Calculated properties

formula, theory, remark, thermochemical threshold energy at 0 K [eV]
gas-phase dissociative electron attachment e⁻ + Hf(MeCp)Me → Hf(MeCp)⁻ + CH3, r2SCAN-D4//ωB97X-D3(BJ), not checked against measurements; a ground state's spin is unsure, 2.47